DFT results

crystal, symmetry, method, remark, E_form [eV/atom]
Y6HgIn5, Cmmm, MS1, doubtful: it includes the strain energy of another functional's geometry, -0.63
IrPt4Ag3, P3m1, PBEsol, -, 0.10
Ti2Nb4Ni9, Cm, r²SCAN, -, -0.17
MoRh4Cu, I422, PET-OMat-S (machine-learned potential), -, 0.18